Computed values

When SbTe3Se2 (space group Pm, #6) is calculated with PET-OMAD-S (machine-learned potential) (remark: doubtful: the cell and its end members may not have kept one structure), the ΔE_mix vs. P2/m SbTe5 and P2/m SbSe5 is -26.53 meV atom⁻¹.